First-principles data

Compound, Space group, Case, Method, Result
K4(S2)(CO3), "P-6m2, hexagonal", -, DFT-r2SCAN, density 2.07 g/cc; ΔE vs. competing phases 28 meV/atom; cohesive energy (E_coh) 4.11 eV atom⁻¹
Zr2SnO6, "P2_1/c, monoclinic", -, r2SCAN+rVV10, volume per atom 11.8 Å³/atom
B2 VMn, -, "double counting: fixed, bands: pbesol, kelvin: 600", "PBEsol+DMFT at 600 K with a fixed double counting, paramagnetic", "PM-state E_gap (DMFT) 0.0 eV; m*/m_DFT from DMFT 1.33; DMFT Sommerfeld coefficient per mole of formula units 2.6 mJ/(mol K²); maximum persistent local moment μ_loc (one Cartesian component, paramagnetic DMFT) 0.17 Bohr magnetons; largest DMFT instantaneous local moment m_inst along the spin quantisation axis 1.98 Bohr magnetons"
TaW4C5, "Amm2, orthorhombic", (051) surface, DFT-r2SCAN, E_surf 3.61 J m-2
Mn7B3, "P6_3mc, hexagonal", -, DFT-r2SCAN, largest atomic magnetic moment 2.87 Bohr magnetons; saturation magnetization 0.81 T; spin polarization ratio at the Fermi energy (absolute value) 17 %; FM stabilisation energy against the most favourable competing order -69 meV per magnetic atom
Co3TiS5, "P2_1/c, monoclinic", without spin polarization, r2SCAN+rVV10, density 4.96 g/cc; cohesive energy (E_coh) 4.71 eV atom⁻¹; density of states at the Fermi level 0.519 per eV per atom
TiVMnC, "I4mm, tetragonal", -, DFT-r2SCAN, density 5.82 g/cc; ΔE vs. competing phases 79 meV/atom; cohesive energy (E_coh) 5.57 eV atom⁻¹; density of states at the Fermi level 0.25 per eV per atom
ScRuMoO6, "Cmm2, orthorhombic", -, DFT-r2SCAN, heat of formation -2.25 eV atom⁻¹
TlCu3O4, "Fm-3m, cubic", -, r2SCAN+U, heat of formation -0.71 eV atom⁻¹
Mg2GaSbN4, Pmn21, -, DFT-HSE06, calculated minimum direct band gap 2.64 eV; calculated SOC-corrected band gap 2.64 eV
NaCuNi3O8, R-3m, -, DFT-HSE06, volume per atom 11.9 Å³/atom
Zn3AlSb3, "P-4m2, tetragonal", -, r2SCAN+rVV10, magnetization M 0.00 μB/atom
BaTi2Se5, P-3m1, -, r2SCAN+rVV10, heat of formation -1.56 eV atom⁻¹
Co3B7O13Br, Cc, -, DFT-HSE06, calculated energy gap 4.63 eV
TiMnH, P4/nmm, -, DFT-r2SCAN, heat of formation -0.30 eV atom⁻¹
Ca3LaZrNb3O12, Pc, -, DFT-r2SCAN, density 5.34 g/cc; ΔE vs. competing phases 106 meV/atom; cohesive energy (E_coh) 6.64 eV atom⁻¹; density of states at the Fermi level 0.09 per eV per atom